{"compound": "surface reaction cyclo[C(CHCO)CHCHCHCH](ads) → cyclo[C(CH)CHCHCHCH](ads) + CO(ads) on Rh(100)", "method": "optB88-vdW//rev-vdW-DF2", "remark": "not checked against measurements", "reaction energy E_rxn, non-interacting separate adsorbates [eV]": -0.51}
{"compound": "RhCl(CO)2 + GeH2 → Rh(GeH2Cl)(CO)2 (insertion, gas phase)", "method": "ωB97X-D3(BJ)", "Rh–Cl bond distance (reacting bond, first reactant) [Å]": 2.24, "Mayer bond index for the Rh-Cl bond that reacts in the first reactant": 0.84, "Hirshfeld charge of Rh in the first reactant [e]": 0.27}